DFT results

The reaction O-InEt2* + NH3 → O-InEt(NH2)* + C2H6 (co-reactant's ligand exchange; following O-H* + InEt3 → O-InEt2* + C2H6; the grafted In is bonded to one O and one OH of the surface) on SiO2(101) (α-cristobalite, 4.9 single silanols/nm²) (1.63 nm² supercell) was studied in r2SCAN+rVV10, where its length of the newly formed In–N bond in the product equals 2.09 Å and its length of the newly formed H–O bond in the product equals 1.03 Å.